First-principles data

polar orthorhombic HfO2 (space group 29) with cation-site Pb at 3.12% and compensating O vacancies on 1.56% of the O sublattice, zero external stress, one Hf31PbO63 SQS supercell, one domain, index 1 for the long axis and 3 for the polar axis, pointing along P relative to fluorite
functional: HSE06
remark: not checked against measurements
stiffness coefficient C44: 95 GPa
stiffness coefficient C55: 85 GPa
stiffness coefficient C66: 123 GPa